DFT results

Calculations on SiCl$_2$F$_2$* → SiClF$_2$* + Cl* on the Si-terminated TaSi$_2$(10-12) surface with harmonic transition-state theory on optB88-vdW//rev-vdW-DF2 (remark: the same calculation in rev-vdW-DF2 missed its lab check on barriers) yield a log10(k$_f$/s⁻¹) at 200 °C of 4.9, a log10(k$_f$/s⁻¹) at 300 °C of 6.1, a log10(k$_f$/s⁻¹) at 400 °C of 7.0, a log10 of the site-normalized backward rate constant in s⁻¹ at unit coverages, 300 °C of -0.9 and a log₁₀ of the surface reaction probability per collision from the gas phase at 300 °C of -6.6.

Calculations on the surface dissociation step Ti(NH$_2$)I$_4$* + * → Ti(NH$_2$)I$_3$* + I* on N/Ti-terminated TiN(100) with harmonic transition-state theory on RPBE//rev-vdW-DF2 yield a log10(k$_f$/s⁻¹) at 200 °C of 10.0, a log10(k$_f$/s⁻¹) at 300 °C of 10.5, a log10(k$_f$/s⁻¹) at 400 °C of 10.8 and a log10 of the site-normalized backward rate constant in s⁻¹ at unit coverages, 300 °C of 0.8.

With harmonic transition-state theory on optB88-vdW//rev-vdW-DF2, we obtain for the reaction Ta((CH3)3CN)(N(CH3)2)(NH3)* → Ta((CH3)3CN)(NH3)* + N(CH3)2* on N-terminated ε-TaN(10-11) (remark: the same calculation in rev-vdW-DF2 missed its lab check on barriers) a log10(k$_f$/s⁻¹) at 200 °C of 4.7, a log10(k$_f$/s⁻¹) at 300 °C of 6.3, a log10(k$_f$/s⁻¹) at 400 °C of 7.4 and a log10 of the site-normalized backward rate constant in s⁻¹ at unit coverages, 300 °C of 7.2.

Calculations on amidine formation on Rh(111) via Me-amd(ad) + H$_2$O$_2$(ad) → HMe-amd(ad) + OOH(ad) (HMe-amd: N,N'-dimethylacetamidine, Me-amd: N,N'-dimethylacetamidinate) with harmonic transition-state theory on optB88-vdW//rev-vdW-DF2 (remark: the same calculation in rev-vdW-DF2 missed its lab check on barriers; further bonds break past the saddle) yield a log10 of the forward rate constant in s⁻¹ at 200 °C, per site at unit coverages of 12.8, a log10 of the forward rate constant in s⁻¹ at 300 °C, per site at unit coverages of 12.6 and a log10 of the forward rate constant in s⁻¹ at 400 °C, per site at unit coverages of 12.4.

Calculations on the CoO(a) → Co(a) + O(a) dissociation step on the Co(0001) facet with harmonic transition-state theory on RPBE//rev-vdW-DF2 (remark: the saddle has no imaginary mode on a rigid slab) yield a log10(k$_f$/s⁻¹) at 200 °C of 11.7, a log10(k$_f$/s⁻¹) at 300 °C of 11.8, a log10(k$_f$/s⁻¹) at 400 °C of 11.9 and a log10 of the site-normalized backward rate constant in s⁻¹ at unit coverages, 300 °C of 9.7.

Calculations on the reaction SiH2F2* → SiH2F* + F* on Si-terminated C54-TiSi2(111) with harmonic transition-state theory on r2SCAN+rVV10//rev-vdW-DF2 (remark: the same calculation in rev-vdW-DF2 missed its lab check on barriers) yield a log10(k$_f$/s⁻¹) at 200 °C of 3.4, a log10(k$_f$/s⁻¹) at 300 °C of 4.9, a log10(k$_f$/s⁻¹) at 400 °C of 6.0, a log10 of the site-normalized backward rate constant in s⁻¹ at unit coverages, 300 °C of 7.5 and a log₁₀ of the surface reaction probability per collision from the gas phase at 300 °C of -7.2.

With harmonic transition-state theory on r2SCAN+rVV10//rev-vdW-DF2, we obtain for the elementary step COH* → OH* + C* on Al$_3$Ti(110) with Al termination (remark: the same calculation in rev-vdW-DF2 missed its lab check on barriers) a log10(k$_f$/s⁻¹) at 200 °C of 8.8, a log10(k$_f$/s⁻¹) at 300 °C of 9.5 and a log10(k$_f$/s⁻¹) at 400 °C of 10.0.

Calculations on the reaction Pt(acac)* + H* → Pt* + Hacac* on Si-terminated PtSi(011) (axes b < a < c) (Hacac: acetylacetone (enol), acac: acetylacetonate) with harmonic transition-state theory on RPBE//rev-vdW-DF2 (remark: the barrier may be far too high, as the path may not begin at the reactant's lowest pose) yield a log10 of the forward rate constant in s⁻¹ at 200 °C, per site at unit coverages of -1.6, a log10 of the forward rate constant in s⁻¹ at 300 °C, per site at unit coverages of 1.3, a log10 of the forward rate constant in s⁻¹ at 400 °C, per site at unit coverages of 3.4 and a log10 of the site-normalized backward rate constant in s⁻¹ at unit coverages, 300 °C of 10.1.

Calculations on the surface reaction between Al(CH$_3$)$_3$Br* and MoO$_2$Br* giving Al(CH$_3$)$_2$Br* and MoO$_2$(CH$_3$)Br* on molybdenum (111) with harmonic transition-state theory on rev-vdW-DF2 (remark: this method missed its lab check on barriers; close to its periodic image, so may depend on the cell's size; only an estimate, as no saddle converged; further bonds break past the saddle) yield a log10 of the forward rate constant in s⁻¹ at 200 °C, per site at unit coverages of 11.3, a log10 of the forward rate constant in s⁻¹ at 300 °C, per site at unit coverages of 11.5, a log10 of the forward rate constant in s⁻¹ at 400 °C, per site at unit coverages of 11.6 and a log10 of the site-normalized backward rate constant in s⁻¹ at unit coverages, 300 °C of -0.6.

With harmonic transition-state theory on rev-vdW-DF2, we obtain for the reaction Ru(acac)(CO)2* → Ru(acac)(CO)* + CO* on Al-terminated RuAl(100) (acac: acetylacetonate) (remark: this method missed its lab check on barriers) a log10(k$_f$/s⁻¹) at 200 °C of -3.6, a log10(k$_f$/s⁻¹) at 300 °C of -0.6, a log10(k$_f$/s⁻¹) at 400 °C of 1.5 and a log10 of the site-normalized backward rate constant in s⁻¹ at unit coverages, 300 °C of 6.6.

Calculations on the decomposition of surface-bound NH$_2$NH to surface-bound NHNH and hydrogen adatom on Ru(0001) with harmonic transition-state theory on optB88-vdW//rev-vdW-DF2 (remark: the same calculation in rev-vdW-DF2 missed its lab check on barriers) yield a log10(k$_f$/s⁻¹) at 200 °C of 2.6, a log10(k$_f$/s⁻¹) at 300 °C of 4.6, a log10(k$_f$/s⁻¹) at 400 °C of 6.0 and a log10 of the site-normalized backward rate constant in s⁻¹ at unit coverages, 300 °C of 3.3.

Calculations on the reaction (CH3)2NNH2* → CH3N(CH2)NH2* + H* on Ir(111) with harmonic transition-state theory on optB88-vdW//rev-vdW-DF2 (remark: the same calculation in rev-vdW-DF2 missed its lab check on barriers) yield a log10(k$_f$/s⁻¹) at 200 °C of 6.3, a log10(k$_f$/s⁻¹) at 300 °C of 7.6, a log10(k$_f$/s⁻¹) at 400 °C of 8.4, a log10 of the site-normalized backward rate constant in s⁻¹ at unit coverages, 300 °C of 4.0 and a log₁₀ of the surface reaction probability per collision from the gas phase at 300 °C of 0.0.

With harmonic transition-state theory on RPBE//rev-vdW-DF2, we obtain for the surface reaction SiClF$_2$(a) → SiClF(a) + F(a) on the Si termination of hexagonal MoSi$_2$(10-11) a log10(k$_f$/s⁻¹) at 200 °C of 11.8, a log10(k$_f$/s⁻¹) at 300 °C of 11.9, a log10(k$_f$/s⁻¹) at 400 °C of 11.9 and a log10 of the site-normalized backward rate constant in s⁻¹ at unit coverages, 300 °C of 10.4.

With harmonic transition-state theory on rev-vdW-DF2, we obtain for the decomposition SiCl$_3$* → SiCl$_2$* + Cl* over Si-terminated IrSi(011), indexed with b < a < c (remark: this method missed its lab check on barriers) a log10(k$_f$/s⁻¹) at 200 °C of 12.5, a log10(k$_f$/s⁻¹) at 300 °C of 12.5, a log10(k$_f$/s⁻¹) at 400 °C of 12.6 and a log10 of the site-normalized backward rate constant in s⁻¹ at unit coverages, 300 °C of 6.5.

With harmonic transition-state theory on r2SCAN+rVV10//rev-vdW-DF2, we obtain for the reaction Al(CH3)2Cl* → Al(CH3)Cl* + CH3* on Cu(111) (remark: the same calculation in rev-vdW-DF2 missed its lab check on barriers) a log10(k$_f$/s⁻¹) at 200 °C of 8.2, a log10(k$_f$/s⁻¹) at 300 °C of 9.0, a log10(k$_f$/s⁻¹) at 400 °C of 9.6, a log10 of the site-normalized backward rate constant in s⁻¹ at unit coverages, 300 °C of 10.3 and a log₁₀ of the surface reaction probability per collision from the gas phase at 300 °C of 0.0.

Calculations on the reaction CH3N(CH2)CH3* → CH3N(CH)CH3* + H* on Ni-terminated δ-Ni2Si(100) (axes b < a < c) with harmonic transition-state theory on r2SCAN+rVV10//rev-vdW-DF2 (remark: the same calculation in rev-vdW-DF2 missed its lab check on barriers) yield a log10(k$_f$/s⁻¹) at 200 °C of 5.5, a log10(k$_f$/s⁻¹) at 300 °C of 6.8, a log10(k$_f$/s⁻¹) at 400 °C of 7.7 and a log10 of the site-normalized backward rate constant in s⁻¹ at unit coverages, 300 °C of 8.7.

With harmonic transition-state theory on rev-vdW-DF2, we obtain for the carbon-depositing step CNH$_2$* → NH$_2$* + C* on mixed hafnium/nitrogen-terminated HfN(100) (remark: this method missed its lab check on barriers; the program warned about an electronic state) a log10(k$_f$/s⁻¹) at 200 °C of 8.3, a log10(k$_f$/s⁻¹) at 300 °C of 9.2, a log10(k$_f$/s⁻¹) at 400 °C of 9.8 and a log10 of the site-normalized backward rate constant in s⁻¹ at unit coverages, 300 °C of 1.1.

Calculations on CH$_3$F* → CH$_3$* + F* on the Si-terminated NbSi$_2$(10-12) surface with harmonic transition-state theory on rev-vdW-DF2 (remark: this method missed its lab check on barriers; a structure isn't fully relaxed) yield a log10(k$_f$/s⁻¹) at 200 °C of 5.9, a log10(k$_f$/s⁻¹) at 300 °C of 7.2, a log10(k$_f$/s⁻¹) at 400 °C of 8.2, a log10 of the site-normalized backward rate constant in s⁻¹ at unit coverages, 300 °C of -11.3 and a log₁₀ of the surface reaction probability per collision from the gas phase at 300 °C of -5.9.

Calculations on the reaction Ni(tmeda)* → Ni* + tmeda* on Ni/Si-terminated NiSi(111) (tmeda: tetramethylethylenediamine) with harmonic transition-state theory on RPBE//rev-vdW-DF2 yield a log10(k$_f$/s⁻¹) at 200 °C of 6.8, a log10(k$_f$/s⁻¹) at 300 °C of 8.1, a log10(k$_f$/s⁻¹) at 400 °C of 9.0 and a log10 of the site-normalized backward rate constant in s⁻¹ at unit coverages, 300 °C of 12.2.

Calculations on C6* chain cleavage to CCCC* and C2* over Al/Co-terminated CoAl(110) (chain-C6: a chain of bare carbon atoms) with harmonic transition-state theory on rev-vdW-DF2 (remark: this method missed its lab check on barriers; the barrier may be too low, as DFT didn't follow the whole path) yield a log10(k$_f$/s⁻¹) at 200 °C of -2.6, a log10(k$_f$/s⁻¹) at 300 °C of -0.2 and a log10(k$_f$/s⁻¹) at 400 °C of 1.5.

Calculations on the reaction SiBr* + H* → HBr* + Si* on Si-terminated TiSi(210) (axes b < c < a) with harmonic transition-state theory on RPBE//rev-vdW-DF2 (remark: only an estimate, as no saddle converged) yield a log10 of the forward rate constant in s⁻¹ at 200 °C, per site at unit coverages of 2.6, a log10 of the forward rate constant in s⁻¹ at 300 °C, per site at unit coverages of 4.6, a log10 of the forward rate constant in s⁻¹ at 400 °C, per site at unit coverages of 6.0 and a log10 of the site-normalized backward rate constant in s⁻¹ at unit coverages, 300 °C of 11.2.

Calculations on the elementary step *H$_2$O + *O → 2 *OH on the Si-terminated (111) surface of NiSi$_2$ with harmonic transition-state theory on RPBE//rev-vdW-DF2 yield a log10 of the forward rate constant in s⁻¹ at 200 °C, per site at unit coverages of 11.5, a log10 of the forward rate constant in s⁻¹ at 300 °C, per site at unit coverages of 11.6, a log10 of the forward rate constant in s⁻¹ at 400 °C, per site at unit coverages of 11.7 and a log10 of the site-normalized backward rate constant in s⁻¹ at unit coverages, 300 °C of -4.7.

With harmonic transition-state theory on rev-vdW-DF2, we obtain for decomposition of surface-bound CHCHCHC to CHCHC* and CH* on Ru/Si-terminated CsCl-type RuSi (110) (remark: this method missed its lab check on barriers) a log10(k$_f$/s⁻¹) at 200 °C of -2.6, a log10(k$_f$/s⁻¹) at 300 °C of 0.2, a log10(k$_f$/s⁻¹) at 400 °C of 2.1 and a log10 of the site-normalized backward rate constant in s⁻¹ at unit coverages, 300 °C of 2.5.

With harmonic transition-state theory on rev-vdW-DF2, we obtain for the reaction Co(Me-amd)* → Co* + Me-amd* on Si-terminated CoSi2(111) (Me-amd: N,N'-dimethylacetamidinate) (remark: this method missed its lab check on barriers; no saddle was found on the path) a log10(k$_f$/s⁻¹) at 200 °C of 2.3, a log10(k$_f$/s⁻¹) at 300 °C of 4.2, a log10(k$_f$/s⁻¹) at 400 °C of 5.5 and a log10 of the site-normalized backward rate constant in s⁻¹ at unit coverages, 300 °C of 7.3.